Computed values

Calculations on SnCl2 (C2/m) with r2SCAN meta-GGA yield a harmonic mean of the directional hole effective masses of 1.585 m_0.
With r2SCAN+D3(BJ), we obtain for W4MoS7Se3 (Cm) a harmonic mean of the directional hole effective masses of 0.730 m_0.
With r2SCAN meta-GGA, we obtain for Cs2KRbTe4Se2 (Cm) a harmonic mean of the directional hole effective masses of 1.761 m_0 and an enthalpy of mixing ΔH_mix from the Cm end members Cs2KRbTe6 and Cs2KRbSe6 of 48.51 meV per atom.
Calculations on Cu3ScIn2O6 (C2/m) with DFT (PBEsol) (remark: doubtful) yield a harmonic mean of the directional hole effective masses of 2.813 m_0.
Calculations on Rb2KTaNb2O9 (P3m1) with N12 yield a harmonic mean of the directional hole effective masses of 1.786 m_0, a polycrystalline shear modulus in the Voigt-Reuss-Hill approximation of 30.29 GPa, a VRH-averaged elastic modulus E of 83.14 GPa, a C11 of 217.9 GPa, a C12 of 75.26 GPa and a C13 of 43.62 GPa.
With BLYP+D3(BJ), we obtain for Ba4ZnCdAs2Sb2 (Cm) (remark: doubtful: the gap is so narrow that the bands may be inverted) a harmonic mean of the directional hole effective masses of 0.245 m_0.
Calculations on CaMnOS (Cmc21) with DFT-LDA (remark: not the ground state) yield a harmonic mean of the directional hole effective masses of 1.551 m_0 and a largest local spin magnetic moment μ_spin of 4.662 Bohr magnetons.
Calculations on RbZnAuTe2 (Cmme) with DFT (PBEsol) yield a harmonic mean of the directional hole effective masses of 0.502 m_0.
Calculations on Ca3STe2 (P63/mmc) with r2SCAN+SOC yield a harmonic mean of the directional hole effective masses of 0.366 m_0.
With r2SCAN+D3(BJ), we obtain for AlInGa3P5 (Cm) a harmonic mean of the directional hole effective masses of 0.251 m_0.
With r2SCAN meta-GGA, we obtain for MgPb7Se7S (Cm) a harmonic mean of the directional hole effective masses of 0.250 m_0 and an enthalpy of mixing ΔH_mix from the C2/m end members MgPb7Se8 and MgPb7S8 of 2.838 meV per atom.
Calculations on an atomically thin sheet of Pd2GeO6 (C2/m) (2 layers thick) with HSE06+D3(BJ) (remark: doubtful) yield a harmonic mean of the directional hole effective masses of 2.787 m_0.